formula	symmetry	method	result
tetragonal AlPt$_{9}$Ti$_{2}$	P4/mmm, #123	DFT-r2SCAN	average Bader volume of Ti 8.7 Å³; average Bader volume of Pt 17.4 Å³; average Bader volume of Al 5.5 Å³
orthorhombic Ga$_{4}$Pt$_{5}$Ca$_{2}$	Fmmm, #69	DFT-r2SCAN	average Bader volume of Ca 14.1 Å³; average Bader volume of Pt 24.0 Å³; average Bader volume of Ga 14.6 Å³
trigonal Na$_{2}$SO$_{3}$ (disodium sulfite)	P-3, #147	DFT-r2SCAN	average Bader volume of Na 8.4 Å³; average Bader volume of S 11.9 Å³; average Bader volume of O 16.3 Å³
hydroxylborite (Mg$_{3}$BO$_{6}$H$_{3}$)	-	DFT-r2SCAN	average Bader volume of Mg 4.6 Å³; average Bader volume of H 2.8 Å³; average Bader volume of B 1.6 Å³; average Bader volume of O 14.5 Å³
orthorhombic Ni$_{6}$MoSb	Pmm2, #25	DFT-r2SCAN	average Bader volume of Mo 13.3 Å³; average Bader volume of Ni 11.2 Å³; average Bader volume of Sb 15.8 Å³
Ca2YGaTe5	Cmc21	r2SCAN+rVV10	average Bader volume of Ca 15.6 Å³; average Bader volume of Y 16.2 Å³; average Bader volume of Ga 17.1 Å³; average Bader volume of Te 42.9 Å³
monoclinic KFrF$_{4}$	C2/c, #15	DFT-r2SCAN	average Bader volume of Fr 39.9 Å³; average Bader volume of K 19.0 Å³; average Bader volume of F 17.1 Å³
rhombohedral AlPtCaBa	R3m, #160	r2SCAN+rVV10	average Bader volume of Ba 40.8 Å³; average Bader volume of Ca 29.4 Å³; average Bader volume of Pt 45.2 Å³; average Bader volume of Al 15.3 Å³
triclinic Mo$_{8}$VNb$_{2}$	P1, #1	DFT-r2SCAN	average Bader volume of Nb 14.8 Å³; average Bader volume of V 11.6 Å³; average Bader volume of Mo 16.6 Å³
K2GaSb2	Pnma	r2SCAN+rVV10	average Bader volume of K 23.9 Å³; average Bader volume of Ga 25.4 Å³; average Bader volume of Sb 51.3 Å³
tetragonal GaIn$_{4}$Ag$_{3}$La$_{2}$	P-4m2, #115	DFT-r2SCAN	average Bader volume of La 25.4 Å³; average Bader volume of Ag 24.2 Å³; average Bader volume of In 24.3 Å³; average Bader volume of Ga 21.9 Å³
orthorhombic NbPaO$_{5}$	P222$_{1}$, #17	DFT-r2SCAN	average Bader volume of Pa 15.4 Å³; average Bader volume of Nb 9.5 Å³; average Bader volume of O 15.2 Å³
monoclinic Y$_{6}$CSe$_{3}$S$_{2}$	C2/m, #12	DFT-r2SCAN	average Bader volume of Y 15.4 Å³; average Bader volume of C 22.1 Å³; average Bader volume of Se 31.2 Å³; average Bader volume of S 26.8 Å³
NaSbSe2	C2/c	r2SCAN+rVV10	average Bader volume of Na 9.7 Å³; average Bader volume of Sb 24.6 Å³; average Bader volume of Se 35.7 Å³
TaV6W5	Immm	DFT-r2SCAN	average Bader volume of Ta 16.6 Å³; average Bader volume of V 10.5 Å³; average Bader volume of W 19.2 Å³
LaAcN2	R-3m	DFT-r2SCAN	average Bader volume of La 20.4 Å³; average Bader volume of Ac 23.1 Å³; average Bader volume of N 18.0 Å³
trigonal Pt$_{7}$Ni$_{2}$	P-31m, #162	DFT-r2SCAN	average Bader volume of Ni 10.1 Å³; average Bader volume of Pt 15.8 Å³
triclinic C$_{11}$H$_{15}$N$_{3}$O$_{6}$	P-1, #2	r2SCAN+rVV10	average Bader volume of C 9.6 Å³; average Bader volume of H 4.1 Å³; average Bader volume of O 17.0 Å³; average Bader volume of N 11.1 Å³
hexagonal Sn$_{3}$Mg$_{6}$Ba$_{2}$	P-62m, #189	DFT-r2SCAN	average Bader volume of Ba 30.5 Å³; average Bader volume of Mg 12.4 Å³; average Bader volume of Sn 59.1 Å³
Gd2IrAl4Ge2	I4/mmm	DFT-r2SCAN	average Bader volume of Gd 19.1 Å³; average Bader volume of Ir 41.3 Å³; average Bader volume of Al 8.3 Å³; average Bader volume of Ge 31.1 Å³
orthorhombic Ga$_{2}$ZnAu$_{3}$	Pmmn, #59	DFT-r2SCAN	average Bader volume of Au 20.9 Å³; average Bader volume of Zn 12.2 Å³; average Bader volume of Ga 13.3 Å³
monoclinic PtNi$_{2}$	C2/m, #12	DFT-r2SCAN	average Bader volume of Ni 10.4 Å³; average Bader volume of Pt 16.4 Å³
Pd14AgSe	Amm2	DFT-r2SCAN	average Bader volume of Pd 15.3 Å³; average Bader volume of Ag 14.7 Å³; average Bader volume of Se 16.2 Å³
monoclinic CsYC$_{2}$O$_{6}$	C2/c, #15	DFT-r2SCAN	average Bader volume of Cs 32.1 Å³; average Bader volume of Y 12.4 Å³; average Bader volume of C 3.0 Å³; average Bader volume of O 15.3 Å³